{"compound": "Br2 H8 N4 Zn1", "space_group": "C2/m", "system": "Si at the N position, sublattice concentration 1/8", "method": "r2SCAN meta-GGA", "mean distance from the doped site to its 2 nearest neighbours [Å]": 1.467, "change in volume per atom [%]": 13.91}
{"compound": "CrO3", "space_group": "Ama2", "system": "P substituting for O (site 3 of 3), under -1.2% of biaxial strain in the (001) plane, 16.7% P", "method": "rVV10", "mean distance from the doped site to its 2 nearest neighbours [Å]": 1.648, "change in volume per atom [%]": -18.24}
{"compound": "Sc2BiO4Cl", "space_group": "P4/mmm", "system": "P substituting for O, 25% P", "method": "DFT (PBEsol)", "mean distance from the doped site to its 2 nearest neighbours [Å]": 2.713, "change in volume per atom [%]": 2.572}
{"compound": "Sr2TiGeO6", "space_group": "Fm-3m", "system": "Cl substituting for O, 1 in 24", "method": "DFT (PBEsol)", "mean distance from the doped site to its 2 nearest neighbours [Å]": 2.262, "change in volume per atom [%]": 3.809}
{"compound": "Ca1 Cd1 Cl1 P1", "space_group": "Pmm2", "system": "S at the Cl position, 25% S substitution", "method": "DFT (PBE)", "remark": "doubtful", "mean distance from the doped site to its 2 nearest neighbours [Å]": 2.614}
{"compound": "WO3 (tungstic oxide)", "space_group": "P21/c", "system": "N at the O position (site 2 of 3), 8.33% N substitution", "method": "DFT (PBEsol)", "mean distance from the doped site to its 2 nearest neighbours [Å]": 1.933}
{"compound": "C3 Ge1 Si4", "space_group": "Pmm2", "system": "Ga at the Si position (next to 2 C), sublattice concentration 1/16", "method": "r2SCAN meta-GGA", "remark": "doubtful", "mean distance from the doped site to its 2 nearest neighbours [Å]": 2.036}
{"compound": "Ta2O5 (tantalum(V) oxide)", "space_group": "Cmmm", "system": "P at the O position (site 1 of 3), 20% P substitution", "method": "DFT (PBE)", "mean distance from the doped site to its 2 nearest neighbours [Å]": 2.454, "change in volume per atom [%]": 38.18}
{"compound": "K2TaNbO6 (potassium tantalum niobium oxide)", "space_group": "Pm", "system": "P at the O position (site 5 of 6), 16.7% P substitution", "method": "DFT (PBEsol)", "mean distance from the doped site to its 2 nearest neighbours [Å]": 2.749, "change in volume per atom [%]": 32.37}